First-principles data

gallium nitride, nearest-neighbor Fe_Ga–Be_Ga pair, charge 0, spin 3, about C1 symmetry, nucleus: Ga with 4 N at 1.93 to 1.95 Å, 3.16 Å from the atom with the most spin / PBEsol on HSE06 geometries (remark: a state with opposed spins is lower; not HSE06's ground state; not a gapped ground state in this method; the isotropic part lacks core polarization) / isotropic hf interaction constant a of ⁶⁹Ga -4.66 MHz / axial hyperfine coupling constant b of ⁶⁹Ga (with A∥ = a + 2b) 0.84 MHz
an intermediate of the gas-phase ligand exchange Ta((CH3)3CN)(N(CH3)2)3 + BCl3 → Ta((CH3)3CN)(N(CH3)2)2Cl + BCl2N(CH3)2, singlet, with both the old and the new bonds / ωB97X-D3(BJ) / length of the Ta–N bond that is cleaved in the reaction 2.32 Å / Mayer bond order (MBO) of the Ta–N bond cleaved during the reaction 0.36 / length of the B–Cl bond that is cleaved in the reaction 1.89 Å / Mayer bond order (MBO) of the B–Cl bond cleaved during the reaction 0.98 / Ta-Cl bond distance (bond that forms during the reaction) 2.76 Å / Mayer bond index of the Ta-Cl bond that the reaction creates 0.33
hexagonal lanthanum oxide, nearest-neighbor H_i–Si_La pair, charge -2, C1 symmetry, local vibrational mode: the 2nd highest of 5 / r2SCAN meta-GGA (remark: the structure may be metastable in r2SCAN) / proportion of the vibrational mode's kinetic energy localised on the hydrogen of the defect 0.92 / mode kinetic energy fraction on O at 1.71 Å from the defect's Si 0.02 / angle of the mode eigenvector to the crystallographic c axis at the defect's hydrogen atom 69 degrees
the gas-phase abstraction Ir(acac)(cod) + CH3 → Ir(CH3C(O)CHC(CH2)O)(cod) + CH4, acac: acetylacetonate, cod: 1,5-cyclooctadiene / transition-state theory with Eckart tunneling on r2SCAN-D4//ωB97X-D3(BJ) (remark: not checked against measurements) / log10(k∞/cm³ molecule⁻¹ s⁻¹) at 100 °C -15.3 / log10(k∞/cm³ molecule⁻¹ s⁻¹) at 200 °C -14.9 / log10(k∞/cm³ molecule⁻¹ s⁻¹) at 300 °C -14.5 / log10(k∞/cm³ molecule⁻¹ s⁻¹) at 400 °C -14.2
transition state for the gas-phase protolysis reaction GeCl4 + H2O2 → GeCl3OOH + HCl, singlet path / ωB97X-D3(BJ) / imaginary frequency ν‡ (absolute value) 586 1/cm / Hirshfeld fragment charge (first reactant) -0.12 e
F loss from SiF2I2* to give SiFI2* and F* on the Si-terminated (210) facet of HfSi (axis convention b < c < a) / harmonic transition-state theory on RPBE//rev-vdW-DF2 (remark: an adsorbate has partly split; it probably has a faster way to split) / log10(k1/s⁻¹), forward step, T = 200 °C 5.3 / log10(k1/s⁻¹), forward step, T = 300 °C 6.7 / log10(k1/s⁻¹), forward step, T = 400 °C 7.6
V_N–H complex near the Si(001)/Si3N4 interface, 0.3 Å into the amorphous Si3N4 from interface 1 / TASK (remark: one site in one model; a metastable level in HSE06; the passivant doesn't stay bonded at the defect; the defect moves or rebonds away from this site; includes a wider rearrangement of the stack; the same calculation in HSE06 missed its lab check) / trap energy ET − EV for the +2/+1 transition, referenced to the Si valence band 0.53 eV
amorphous InGaZnO_x (In/Ga/Zn molar ratio 1/4/1), O atom (neighbours Ga at 1.85 Å (which has 5 O), Ga at 1.85 Å (5 O), In at 2.07 Å (5 O); 3.45 Å from the defect) at interstitial H (charge -1; as H on metal; nearest metals In at 1.8 Å, Ga at 2.2 Å, Ga at 2.5 Å, Ga at 2.7 Å and In at 2.8 Å) / r2SCAN ΔSCF (remark: not checked against measurements; a learned potential made the glass; usually not the lowest form at this charge; includes a lasting rearrangement of the glass; without the cell's charged background, about 0.2 eV higher per unit of positive charge) / O 1s core-level shift (CLS) from the mean O binding energy in the pristine film -0.15 eV
monoclinic hafnium oxide, point defect Ir_i, charge 0, spin 1/2, about C1 symmetry, nucleus: O with 1 Ir at 2.08 Å and 3 Hf at 2.14 to 2.16 Å, 2.08 Å from the atom with the most spin / HSE06 hybrid DFT (remark: this charge is never the stable one) / ¹⁷O A-tensor eigenvalue of smallest magnitude -2.05 MHz / ¹⁷O A-tensor eigenvalue of intermediate magnitude -2.91 MHz / principal component of A(¹⁷O) with the largest absolute value -9.61 MHz / core correction A1c to the ¹⁷O Fermi-contact hyperfine coupling 0.68 MHz
magnesium oxide, point defect Rh_Mg, charge 0, spin 1/2, about D4h symmetry, nucleus: Mg with 6 O at 2.09 to 2.13 Å, 2.98 Å from the atom with the most spin, mean of 8 alike / HSE06 hybrid DFT (remark: the isotropic part lacks core polarization) / principal value of A(²⁵Mg) with the lowest magnitude 0.18 MHz / intermediate-magnitude principal value of the ²⁵Mg hyperfine tensor 0.58 MHz / principal value of A(²⁵Mg) with the greatest magnitude 0.63 MHz
La-substituted Pbca ZrO2 (antipolar orthorhombic), La/(all cations) = 6.25%, compensating O vacancy site fraction = 1.56%, clamped to the polar phase's (111) plane at 0% biaxial strain, in its own lowest orientation, one quasi-random Zr30La2O63 cell / DFT-LDA (remark: not checked against measurements) / smallest of the three pseudocubic lattice parameters 5.018 Å / intermediate pseudocubic lattice constant 5.070 Å / length of the longest pseudocubic cell edge 5.235 Å
(-111)-oriented hydroxylated monoclinic ZrO2 with 4.5 bridging OH per nm², recoil ejection of Zr from the surface, kick along the outward normal to the Zr atom, which has 6 Zr-O bonds to the surface and lies 2.05 Å below the highest atom, 1.33 nm² cell at 0 K / r2SCAN molecular dynamics (remark: not checked against measurements; may be off, as the trajectory didn't conserve energy well; the free atom's calculated spin isn't the real one's; a weaker kick sends it skimming sideways, and might free it in the end) / threshold recoil energy for ejection of Zr as ZrO2 22.0 eV
(0001) face of beta-Si3N4 carrying 6.0 NH2 sites and 6.0 NH sites per nm², band of the scissor of NH2 bonded to Si (one mode per cell) at the reacting site after the step N-HfCl3* + N2H4 → N-HfCl2(NHNH2)* + HCl (earlier: HfCl4 binds at N-H and loses Cl as HCl), 1.5 nm² cell / GGA-PBEsol (remark: not checked against measurements; the product may have lower forms; rough, from few k-points) / total in-plane IR intensity per cell (both components added) 150 km/mol
isolated Au adatom on W(100) / transition-state theory on r2SCAN+rVV10 (remark: this method missed its lab check on barriers; the slab's magnetism may be an artefact) / hop frequency per pathway in the easiest direction at 25 °C 33000 s⁻¹ / hop frequency per pathway in the easiest direction at 100 °C 1.1e+06 s⁻¹ / hop frequency per pathway in the easiest direction at 250 °C 6e+07 s⁻¹ / hop frequency per pathway in the easiest direction at 400 °C 5.6e+08 s⁻¹
wurtzite cadmium sulfide [P63mc], point defect Re_Cd / r2SCAN+rVV10 with HSE06 band edges / highest thermodynamically stable charge state 3 e / lowest stable net charge 0.00 e
the first transition state in the aqueous cleavage of the Si-N bond of Si(OH)3-NHSiH3 (a cluster model of silicon nitride) by acid hydrolysis with H3O⁺, 2 further explicit waters, etchant at 1 mol/L, associative path; at this point: Si-O forms / ωB97M-V/SMD//B3LYP-D4 / WBI(Si–N_leaving) 0.55 / IAO partial charge of the central Si 1.90 e / IAO charge q(N) of the leaving atom -0.94 e / Si-O Wiberg bond order (forming bond) 0.08
C dangling bond (backed by three C) with added H near the interface of SiO2 on diamond(111), 0.9 Å into the diamond from interface 2 / r2SCAN meta-GGA (remark: one site in one model; a lower structure may be missing; not checked against measurements) / energy required to remove the H atom to a free neutral atom at fixed defect charge 0 4.47 eV / binding energy (positive if bound) relative to a free H atom (Fermi level at the VBM of diamond) 4.47 eV / binding energy (positive if bound) relative to a free H atom (Fermi level at mid-gap of diamond) 4.47 eV / binding energy (positive if bound) relative to a free H atom (Fermi level at the CBM of diamond) 2.77 eV
the gas-phase dissociative ionization e⁻ + V(NtBu)Br3 → V(NtBu)Br2⁺ + Br + 2 e⁻ / B2GP-PLYP-D3(BJ)//ωB97X-D3(BJ) (remark: not checked against measurements) / thermochemical threshold at 0 K 11.30 eV
decomposition of SiHCl3* to SiHCl2* + Cl* on Ni/Si-terminated NiSi(111) preloaded with 1.9 (Cp)/nm², 1.54 nm² cell / harmonic transition-state theory on optB88-vdW//rev-vdW-DF2 (remark: the same calculation in rev-vdW-DF2 missed its lab check on clean surfaces' barriers; the surface itself rearranges; the layer rearranges into a higher form than its reference, and a lower one may exist; a lower path, on which other bonds change too, may exist; the saddle is mainly another motion than the bond's breaking) / log10(k1/s⁻¹), forward step, T = 200 °C 0.4 / log10(k1/s⁻¹), forward step, T = 300 °C 2.4 / log10(k1/s⁻¹), forward step, T = 400 °C 3.8 / log10 of the reverse rate constant in s⁻¹ at 300 °C, per site at unit coverages -10.7 / log10 of the unblocked reaction probability per gas-surface encounter at 300 °C (no blocking by the layer) -7.9
alpha-germanium selenide [Pnma], point defect Au_Ge, in the growth that favours it most, with chemical potentials relative to the elements of 0 eV for Au and 0 eV for Ge / r2SCAN+rVV10 with HSE06 band edges (remark: not checked against measurements) / formation energy at the VBM for charge state +3 2.23 eV / formation energy at the VBM for charge state 0 1.47 eV / formation energy at the VBM for charge state -1 1.52 eV / formation energy at the VBM for charge state -2 2.73 eV / formation energy at the VBM for charge state -3 3.72 eV / formation energy with the Fermi level at midgap 0.85 eV
decomposition of surface-bound Ti(CH3)Cl3 to surface-bound Ti(CH2)Cl3 and H on Al-terminated Al3Ti(110) bearing an H precoverage of 17.1 per nm², 1.4 nm² cell / harmonic transition-state theory on rev-vdW-DF2 (remark: this method missed its lab check on clean surfaces' barriers; the search may have missed a lower arrangement of the layer; a lower path may have been missed; may be too fast, as any rise to the separated fragments isn't counted) / log10(k1/s⁻¹), forward step, T = 200 °C 1.3 / log10(k1/s⁻¹), forward step, T = 300 °C 3.2 / log10(k1/s⁻¹), forward step, T = 400 °C 4.6
clean Pt(111), Si atom (in SiH3; bonded to 3 H, and to Pt of the surface) of the adsorbed product of the step SiH4 → SiH3* + H*, coverage 0.94 per nm² / PBEsol ΔSCF on r2SCAN+rVV10 geometries (remark: its lab check passed, but had no case like this; the program warned about the relaxation's electronic state; the product may have lower forms) / Si 2p3/2 BE (vs. EF, one-point calibration to experiment) 99.03 eV
rhodium aluminide [Pm-3m], V_Al–I complex, I next to 8 Rh and 6 Al, including the vacancy's formation, I taken from HI with release of H2, removed Al referred to the pure element / RPBE on rescaled r2SCAN geometries (remark: not checked against measurements) / solution energy without ZPE correction 6.50 eV / ΔE_sol (with r2SCAN ZPE correction) 6.52 eV
SiH3CH3* → CH3* + SiH3* on Mo3Si(110) with Si termination and a CO precoverage of 3.0 per nm², 1.35 nm² cell / r2SCAN+rVV10//rev-vdW-DF2 (remark: not checked against measurements) / reaction energy for separately adsorbed reactants and products 0.05 eV